DFT results

1. Ruddlesden-Popper Sr2TiO4 (I4/mmm): r2SCAN+rVV10 computed least direct gap 2.59 eV
2. NbSe$_{2}$Br$_{2}$ (C2/m, no. 12): r2SCAN+rVV10 computed Kane energy of the transition across the least direct gap 0.05 eV
3. K2NiS2 (Immm): HSE06 computed least direct gap 3.08 eV
4. LiMnSb (P4/nmm, no. 129): r2SCAN hole mass in the heaviest direction 1.20 mₑ, holes' distance to the next band at their edge 0.00 eV, electrons' least distance to the next band, among the states near their edge 0.00 eV, holes' least distance to the next band, among the states near their edge 0.00 eV
5. PbGe$_{2}$Br$_{3}$Cl$_{3}$ (P31m, no. 157): r2SCAN electronic permittivity 4.94
6. RhBe$_{5}$ (F$\bar{4}$3m, no. 216): r2SCAN density 4.70 g/cm³, energy above competing phases -44 meV/atom, states at Fermi level 0.26 per eV per atom
7. PaBeC (Cmcm, no. 63): PBEsol phonon-limited resistivity at 300 K 34.5 μΩ cm
8. CaZn$_{2}$P$_{2}$ (P$\bar{3}$m1, no. 164), temperature: 600, doping: 21: a relaxation time of 10 fs in r2SCAN with spin-orbit coupling peak power factor with electrons at 600 K for 10 fs 49.5 μW/(cm K²), peak power factor with holes at 600 K for 10 fs 25.1 μW/(cm K²)
9. CoScTe (F$\bar{4}$3m, no. 216): r2SCAN+rVV10 hole mass in the heaviest direction 0.56 mₑ, holes' distance to the next band at their edge 0.00 eV, electrons' least distance to the next band, among the states near their edge 1.03 eV, holes' least distance to the next band, among the states near their edge 0.00 eV, complexity factor of the electrons 11.5
10. Na$_{3}$AlTa$_{2}$O$_{8}$ (Pmc2$_{1}$, no. 26): r2SCAN net magnetic moment 0.00 μB/atom
11. Sr$_{2}$BiNbO$_{6}$ (R3, no. 146): r2SCAN, of the electrons alone, at long wavelengths refractive index 2.118, birefringence 0.143
12. AgSb$_{2}$S$_{3}$Br (P2$_{1}$/m, no. 11): r2SCAN formation energy -0.31 eV/atom
13. KCrTe (P4/nmm, no. 129): r2SCAN+rVV10 computed least direct gap 0.45 eV
14. NaNbO$_{3}$ (R3c, no. 161): r2SCAN net magnetic moment 0.00 μB/atom
15. SrMgPd (Pnma): r2SCAN volume 25.0 Å³/atom
16. Ac4BiSb3O4 (Pmm2): r2SCAN+rVV10 density 8.12 g/cm³, energy above competing phases 28 meV/atom, cohesive energy 5.58 eV/atom, states at Fermi level 0.17 per eV per atom